Formula & System & Theory & Result \\
\hline
the transition state of the gas-phase protolysis RhF6 + H2O2 → Rh(OOH)F5 + HF & quartet path & ωB97X-D3(BJ) & forming H–F bond length 0.94 angstrom; H–F Mayer bond order (forming bond) 0.93 \\
gas-phase adduct of RuF5 with H2O2 preceding protonolysis to Ru(OOH)F4 and HF & S = 3/2 & ωB97X-D3(BJ) & H-F bond distance (bond that forms during the reaction) 1.07 angstrom; Mayer bond order (MBO) of the H–F bond created during the reaction 0.63 \\
gas-phase protonolysis TS for RuF5 + HBr → RuBrF4 + HF & quartet (S = 3/2) route & ωB97X-D3(BJ) & forming H–F bond length 1.37 angstrom; H–F Mayer bond order (forming bond) 0.23 \\